Computed values

Within optB88-vdW, sodium on the calcium site in monoclinic Ca2MoO5 [C2] (on 1 of 8 sublattice sites) is found to have a net spin moment of the cell of 1 μB and a largest spin moment on one atom of 0.548 μB.
Within DFT-r2SCAN, nitrogen on the oxygen site in tetragonal Fr4OCl2 [I4/mmm] (on 1 of 5 sublattice sites) (remark: doubtful: the moment doesn't fit the electron count, so bands are partly filled on this k-mesh) is found to have a net spin moment of the cell of 1.25 μB and a largest spin moment on one atom of 1.175 μB.
A neutral Sr vacancy (5-fold site) in SrSnO3 [C2221] (40-atom cell) was studied in r2SCAN+rVV10, where its net spin moment of the cell equals 2 μB and its largest spin moment on one atom equals 0.477 μB.
Within DFT-r2SCAN, gallium on the indium site (site 1 of 2) in tetragonal Sc4NiIn3 [P4/mmm] (on 1 of 12 sublattice sites) (remark: doubtful) is found to have a net spin moment of the cell of 3.745 μB.
Within DFT-PBEsol, a neutral Cu interstitial in Ba3Hf2MnO9 [P-3m1] (30-atom cell) (remark: doubtful: the moment doesn't fit the electron count, so bands are partly filled on this k-mesh) is found to have a net spin moment of the cell of 6.891 μB and a largest spin moment on one atom of 3.225 μB.
Ga substituting for Nb in B-Nb2O5 [C2/c] (1 in 8) was studied in mTASK, where its net spin moment of the cell equals 2 μB and its largest spin moment on one atom equals 0.787 μB.
Within DFT-PBEsol, sodium on the strontium site in trigonal Sr3Al3Ge2SbO14 [P321] (on 1 of 6 sublattice sites) is found to have a net spin moment of the cell of 1 μB and a largest spin moment on one atom of 0.094 μB.
A neutral rhodium vacancy (site 1 of 4) in tetragonal Rh9Co2Zn [P4/mmm] (48-atom supercell) was studied in DFT-HSE06 (remark: doubtful: the cells may be in different spin or electronic states, so their differences needn't come from the stated change), where its net spin moment of the cell equals 28.35 μB.